Calculated properties

When Mo migration by the vacancy mechanism in RhAl in Pm-3m (on Al's site, paired with a vacancy of Al) is calculated with optB86b-vdW on r2SCAN geometries (remark: the same calculation in r2SCAN missed its lab check), the activation energy for diffusion with a frozen-in vacancy concentration is 2.85 eV.
We ran optB88-vdW//rev-vdW-DF2 on the reaction cyclo[CH2CH2CH2CHCHCH]* → chd* + H* on Si/Ti-terminated C54-TiSi2(131) (axes a < b < c) (chd: 1,3-cyclohexadiene) (remark: not checked against measurements) and found that its energy of reaction with all species adsorbed separately is 0.15 eV.
When a surface N atom (bonded to 2 H, and to O of the adsorbate; donating an H bond to O; 0.7 Å above the adsorbate-free surface's top heavy atom) beside reacted O3 (split into O2 (on Si) and H2NO (with NH2 from the slab, with no bond to the surface)) on amorphous Si2N2O with 1.7 NH2, 3.4 OH and 3.4 NH per nm² (coverage 0.85 per nm²) is calculated with PBEsol ΔSCF on r2SCAN+rVV10 geometries (remark: its lab check passed, but had no case like this; one small patch, and a learned potential made the glass; the surface is metastable, as it has a lower form; other products may be lower; less sure, as electrons probably drifted into a level that the hole pulls down), the BE(N 1s) relative to E_vac of the surface prior to adsorption (single-line experimental calibration) is 406.45 eV and the N 1s BE shift from the substrate signal is 4.16 eV.
We ran r²SCAN on Be migration by the vacancy mechanism in Ni2Al3 in P-3m1 (on Al's site, paired with a vacancy of Al) (remark: not checked against measurements; an upper bound; activation energies built on it missed their lab check) and found that its barrier to migration parallel to the (001) plane is 1.05 eV, its upper bound on the barrier to 3D long-range migration, Em is 1.19 eV and its maximum saddle-point energy of the dopant-moving jumps, with the lowest dopant–vacancy pair as zero is 0.99 eV.
When the cleavage of the Si–H bond in Si(SiH3)3-H (Si cluster model) by aqueous HF2⁻ (no further explicit waters, etchant at 1 mol/L, associative path) is calculated with DLPNO-CCSD(T)/CBS//B3LYP-D4 plus ωB97M-V/SMD solvation (remark: this method missed its lab check; with so few waters the separated reactants lie too high, so the etchant seems too reactive), the ΔGRC relative to isolated reactants (T = 25 °C) is 28.3 kJ mol⁻¹, the ΔG‡(TS1) vs. separated reactants (Si–F formation, 25 °C) is 77.6 kJ mol⁻¹, the relative Gibbs energy of the intermediate adduct (25 °C, separated reactants taken as zero) is 60.5 kJ mol⁻¹, the ΔG_TS2 (Si-H breaking + H transfer, T = 25 °C, relative to the free reactants) is 87.7 kJ mol⁻¹ and the ΔG of the product complex vs. separated reactants (25 °C) is -37.9 kJ mol⁻¹.
When Al-site Mg in rhombohedral lanthanum aluminate (net magnetization 1 μB (q = 0), 0 μB (q = -1)) is calculated with HSE06 + one-dimensional multiphonon theory (remark: from an extrapolated curve; other routes probably dominate; such values missed their lab check badly, and real capture can be far faster), the direct NMP hole capture cross section, 300 K, charge state -1 is 5.8e-16 cm², the direct NMP hole capture cross section, 150 K, charge state -1 is 4.4e-16 cm², the direct NMP hole capture cross section, 450 K, charge state -1 is 7.1e-16 cm², the hole capture coefficient Cp at 300 K by direct multiphonon capture, initial charge state -1 is 4.2e-09 cm³/s and the activation energy of the hole capture cross section near 300 K for charge state -1 is 0.02 eV.
When layered hexagonal (held flat) ZnO with Li on 4.17% of the cation sites and Sc on 4.17% of the cation sites (stress-free, one quasi-random Zn44Li2Sc2O48 cell) is calculated with HSE06 on r2SCAN+rVV10 geometries (remark: this method missed its lab check), the calculated band-gap energy (counting any defect levels) is 2.7 eV.
When magnesium grain-boundary diffusion along the CSL Σ5 (210)[001] symmetric tilt boundary in face-centred cubic copper is calculated with RPBE (remark: the same calculation in r2SCAN missed its lab check), the migration barrier of the Mg_Cu–V_Cu complex in the [001] direction is 1.13 eV, the migration barrier of the Mg_Cu–V_Cu complex in the [1-20] direction is 1.13 eV and the migration energy of the Mg interstitial or interstitialcy along [001] is 1.25 eV.
We ran binary-encounter-Bethe (BEB) theory on G0W0 levels//ωB97X-D3(BJ) on gaseous Se(SiMe3) (name: (trimethylsilyl)selenium) (remark: this method missed its lab check) and found that its peak electron-impact total ionization cross section (TICS) is 17.7 Å².
When the band of the O-H stretch of weakly hydrogen-bonded OH bonded to Si (the lower in wavenumber of 2 such; 4 modes per cell) at the reacting site before the step O-H* + HfCp2Cl2 → O-Hf(C5H5)2Cl* + HCl on (101)-oriented alpha-cristobalite SiO2 with 4.9 Q3 Si-OH surface sites per nm² (1.6 nm² per periodic cell) is calculated with rev-vdW-DF2 (remark: such values missed their lab check in r2SCAN+rVV10), the intensity-weighted band centre (harmonic) is 3538 1/cm.
We ran r2SCAN+rVV10 on the reaction In-O + HBr → In-Br + H-O of one molecule with one In-O bond in In2O3 in non-crystalline form (one typical site: 2.19 Å bond, attacked In with 6 O neighbors, leaving O with 4 In neighbors, angles to the bond 97°, 98° and 99°) (remark: this method missed its lab check on reaction energies; a learned potential made the glass; other bonds change too; the search is unsure in glasses with a metal; the molecule falls apart with no barrier) and found that its ΔG of reaction at 25 °C, 1 bar per gas is 1.67 eV, its ΔG of reaction at 400 °C, 1 bar per gas is 2.26 eV and its ΔG of reaction at 900 °C, 1 bar per gas is 3.04 eV.
When the removal of one surface atom as NH3(g) on rearranged form of amorphous Si3N4 with NH2 and NH, after adsorbing 1.7 HCl per nm² (1.16 nm² cell) is calculated with HSE06//r2SCAN+rVV10 (remark: not checked against measurements; a rebuilt layer, which a real surface needn't reach; an upper bound; one patch of a glass that a learned potential made; the starting surface has a lower form), the removal energy of the most easily removed site found, with surface species providing any ligands is 1.36 eV.